DFT results

* gas-phase dissociative electron attachment e⁻ + tBuCl → CH3CClCH3⁻ + CH3, parent molecule: tert-butyl chloride: r2SCAN-D4//ωB97X-D3(BJ) (remark: not checked against measurements) 0 K thermochemical limit for the reaction 2.91 eV
* elemental silicon-I, substitutional Pt adjacent to O at an interstitial site (Pt(Si)–O(i)), charge +1, Cs symmetry, atom: the defect's O, with 2 Si as neighbours: r²SCAN ∠(Si–O–Si) 171 degrees
* N(CH3)2-covered Si-terminated HfSi(210) surface (cell axes b < c < a), 1.07 nm² surface supercell: rev-vdW-DF2 (remark: the surface itself rearranges; a forced packing, past saturation) work function for an areal density of 7.5 adsorbates per nm² 3.21 eV, mean atoms-in-molecules (Bader) net charge per adsorbate at 7.5 per square nanometre -0.65 e
* the reaction cyclo[C(CH2CH3)(O)CHCHCHCH]* → (EtCp)* + O* on Ru(0001): rev-vdW-DF2 TS C···O distance (bond cleavage) 1.80 Å, transition-state imaginary-mode wavenumber with immobile slab atoms, sign dropped 383 cm^-1, net adsorbate charge at the transition state from Bader analysis -0.94 e, zero-point energy contribution to the forward activation barrier -0.04 eV
* bond scission in a free In(OH) molecule yielding In and OH: B2GP-PLYP-D3(BJ)//ωB97X-D3(BJ) (remark: not checked against measurements) bond cleavage energy at 0 K 4.04 eV
* gas-phase reaction HfPh4 → HfPh3 + Ph: r2SCAN-D4//PBE0-D3(BJ) (remark: not checked against measurements) DH_298 (bond dissociation enthalpy) 354.7 kJ/mol
* amorphous SiO2 surface with an OH density of 4.1 nm⁻², (cyclopentadienyl)tris(dimethylamido)hafnium adsorbed on a full inhibitor layer of trimethoxy(propyl)silane (bound by Si(nPr)(OMe)3 + H* → SiC5H13O2* + CH4O; 2.8 per nm²), 1.45 nm² surface unit cell: r2SCAN+rVV10 (remark: one patch of a glass that a learned potential made; the slab has a lower form) closest H···H contact between the adsorbed molecule and the inhibitor layer 2.17 Å, z(Hf, precursor) − z(top heavy atom, undisturbed layer) 2.6 Å, net Bader charge of the adsorbed molecule 0.01 e
* alpha-trisilicon tetranitride [P31c], Pb substituting for Si (Pb(Si)), 6c Wyckoff site, 4 N neighbors, mean distance 1.74 Å: r²SCAN shortest Pb–N bond length, q = 0 2.00 Å, displacement of Pb from the lattice site in charge state 0 0.14 Å, shortest Pb–N bond length, q = -2 2.25 Å, displacement of Pb from the lattice site in charge state -2 1.98 Å
* CaF2 [Fm-3m], cleavage on the (211) plane, fluorite-type structure, cut between atomic planes 1.11 Å apart, with Ca and F outermost on both sides: r²SCAN (remark: on a k-mesh that may miss the band edges) computed band gap at a rigid opening of 1.4 Å 5.78 eV, computed band gap at a rigid opening of 1.9 Å 5.08 eV, computed band gap at a rigid opening of 2.6 Å 4.42 eV, computed band gap at a rigid opening of 3.6 Å 3.97 eV
* (001) TiO2/GeO2 SL (anatase), alternating layers 1 and 1 cation planes thick, mechanically free: HSE06 on r2SCAN+rVV10 geometries (remark: not checked against measurements) energy relative to 0.5 anatase TiO2 + 0.5 rutile GeO2 154.4 meV per formula unit
* wurtzite GaN doped with 25% Sc on the cation sites, +3% biaxially strained (0001) film, disorder represented by a single Ga36Sc12N48 SQS, concerted polarization flip through the flat-layered hexagonal structure: r²SCAN half the switched polarization along c 107.0 μC/cm2
* Pca2₁ ZrO2 with 3.12% Sr on cation sites, compensated by vacancies on 1.56% of O sites, ε = +2% (biaxial), (111) film, Zr31SrO63 SQS supercell, uniform P reversal, oxygen moving across the cation planes via a Pbcm structure: HSE06 on r2SCAN+rVV10 geometries computed E_gap (at the transition state) 4.89 eV
* the reaction Ru(acac)2(CO)2(g) + 4 [AlH(CH3)2]2(g) → RuAl6(s) + 2 Al(acac)(CH3)2(g) + 2 CO(g) + 4 H2(g) + 12 CH3(g), acac: acetylacetonate: CCSD(T) with measured sublimation enthalpies and rev-vdW-DF2's formation energy of the solid ΔHr at 298 K 17.34 eV
* fcc Ir(311) with a flat, clean surface, primitive surface cell: PBEsol + spin-orbit coupling + Boltzmann transport (remark: the same calculation in r2SCAN missed its lab check) diffuse scattering fraction 1 - p (0 for specular scattering) 0.722, resistivity increase due to surface scattering times film thickness, per surface, for thick films, averaged over the direction of current flow 5.47 μΩ cm nm, surface-scattering contribution to the resistivity–thickness product per surface, thick-film limit, current along [01-1] 3.90 μΩ cm nm, surface-scattering contribution to the resistivity–thickness product per surface, thick-film limit, current along [2-3-3] 7.06 μΩ cm nm, 1 - p, unrelaxed (0 for a specular surface) 0.714, thickness-normalized surface resistivity contribution, Δρ·t per surface, thick film, hypothetical perfectly diffuse surface 7.58 μΩ cm nm
* hydroxylated α-Al2O3(0001) termination with 15.3 μ-OH/nm², surface O atom (bonded to H and Al, and to Mo of the adsorbate; donating 2 H bonds to O; 0.7 Å above the adsorbate-free surface's top heavy atom) beside intact adsorbed MoOCl4, surface coverage 0.73 nm⁻²: r2SCAN ΔSCF on r2SCAN+rVV10 geometries (remark: its lab check passed, but had no case like this; a bond of the surface opens; less sure, as electrons probably drifted into a level that the hole pulls down) EB(O 1s) (adsorbate-free surface E_vac = 0, calibrated to one experimental line) 535.98 eV, ΔEB(O 1s) relative to the substrate line 1.74 eV, O 1s core-level shift from the substrate line (final-state part only) -0.71 eV
* the reaction CH2NH2* → CH2NH* + H* on Cu(111): optB88-vdW//rev-vdW-DF2 (remark: the same calculation in rev-vdW-DF2 missed its lab check) activation barrier relative to the adsorbed reactant 1.16 eV